DFT results

[r²SCAN] La3NdNi2Ti2O12 [P-1] (remark: 4f moments left out): magnetization M = 0.00 μB/atom
[Boltzmann equation in PET-MAD, on a structure that the potential relaxed and DFT didn't] Y2Pt2O5 [P42/m], temperature: 300, grain: 50: relative weight of the Wigner coherence term in κ_lat at 300 K (BTE with an ML interatomic potential) = 4.98 %, fraction of the scattering of heat-carrying phonons arising from four-phonon (4ph) processes at 300 K in a Boltzmann transport calculation with a machine learning interatomic potential (MLIP) = 8.7 %, cutoff MFP giving half of the total lattice thermal conductivity at 300 K by the BTE with a machine-learned force field = 33.4 nm, MLIP lattice thermal conductivity in the a direction at 300 K from the phonon BTE = 5.11 W m-1 K-1, BTE-calculated LTC along the b axis at 300 K using a machine-learning force field (MLFF) = 5.11 W m-1 K-1, phonon thermal conductivity along the c axis at 300 K from the BTE with an ML potential = 7.56 W m-1 K-1
[r²SCAN] Na2TlW2Mo2O12 [Pmma]: calculated band gap = 0.00 eV
[r²SCAN] Y2TeS2 [Immm]: heat of formation = -2.18 eV per atom
[Boltzmann equation in r²SCAN] ScSbO4 [P21/c]: fraction of the phonon thermal conductivity carried by interband tunneling at 300 K (r2SCAN BTE) = 2.00 %, highest-to-lowest directional ratio of lattice thermal conductivity κ_l at 300 K obtained by solving the BTE with r2SCAN force constants = 1.21, κ_lat along the lowest-conductivity axis (T = 300 K, BTE, r²SCAN) = 19.88 W m-1 K-1, average phonon broadening relative to mode frequency at 300 K from the BTE with the r2SCAN functional = 1.10 %, BTE-calculated mean phonon thermal conductivity κ_ph at 300 K using the r²SCAN functional = 21.25 W m-1 K-1
[Boltzmann equation in the hybrid HSE06] zincblende magnesium sulfide, temperature: 300: average κ_L at 300 K (HSE06, BTE) = 42.34 W m-1 K-1, lattice thermal conductivity along the least conductive direction at 300 K (BTE, HSE06) = 42.34 W m-1 K-1, max-to-min anisotropy ratio of the phonon thermal conductivity at 300 K from HSE06 BTE calculations = 1.00, HSE06-BTE average phonon linewidth normalized by frequency at 300 K = 0.65 %, HSE06 BTE fraction of phonon thermal conductivity arising from intermode tunneling at 300 K = 0.45 %
[r²SCAN] Be6B [R-3]: ρ_calc = 2.01 g/cm^3, decomposition energy ΔE_d (compound minus competing phases) = 299 meV atom⁻¹, atomization energy per atom = 3.86 eV per atom, N(E_F) = 0.18 per eV per atom
[r²SCAN with the gap of HSE06, with independent particles] K14TlY10Sc5S30 [C2]: extinction coefficient k of the film at 193 nm = 1.13, film n at 193 nm = 2.21
[r²SCAN] ZrTiSi [P-62m]: magnetization M = 0.00 μB/atom
[r²SCAN] Pr2MgNiO6 [R-3]: bulk modulus K = 173 GPa
[HSE06] WMo3Te8 [R3m]: calculated band gap = 1.28 eV
[r²SCAN] AgIn2AlO5 [P-6m2]: ε_∞ = 4.36, frequency of the lowest-lying optic mode at the zone centre = 70 1/cm, highest optical phonon frequency for q → 0 including the nonanalytic term = 781 1/cm, average frequency ω_avg of the polar lattice vibrations = 380 1/cm
[r²SCAN] Be2AlF7 [C2], (010) surface plane: surface formation energy = 0.77 J/m²
[G0W0 from r²SCAN, with spin-orbit coupling where it matters, averaged at 300 K, over all directions] Hg2GeTe4 [Pc], start: r²SCAN, carriers: electrons: average electron effective mass (G0W0) = 0.09 mₑ
[r²SCAN+rVV10] SnPo [Fm-3m], (110) surface plane: surface formation energy = 0.40 J/m²
[r²SCAN+U] Fe2F5 [P-1] (remark: the magnetic order is undecided): magnetization M = 0.00 μB/atom